Simulation summary

When a Ga substitutional on Fe (Ga_Fe) in awaruite (Ni₃Fe) (substituted fraction x = 1/8) is calculated with MACE-MPA-0 (machine-learned potential), the substitutional energy is -0.81 eV.